1. HfSn2N4 (Pm): r2SCAN meta-GGA mean electron mass 0.24 electron masses
2. In₂Te₅ (I4/m): GGA-PBEsol mean electron mass 0.30 electron masses
3. BaBrI, sheet: GGA-PBE mean electron mass 0.91 electron masses
4. ScBiAl2O6 (R3), +3% biaxial strain in the (0001) plane: r2SCAN meta-GGA mean electron mass 0.61 electron masses
5. BiOBr (Pnma), +2.25% (001) biaxial strain, out-of-plane dimension fixed: GGA-PBEsol mean electron mass 0.60 electron masses
6. marcasite-type RuAs2 (Pnnm), +1.5% uniaxial strain along [010]: GGA-PBE mean electron mass 0.75 electron masses
7. InGaS₂, sheet, in-plane strain: +1%, biaxial: GGA-PBEsol mean electron mass 0.21 electron masses
8. In6P5As (Cm): GGA-PBEsol mean electron mass 0.03 electron masses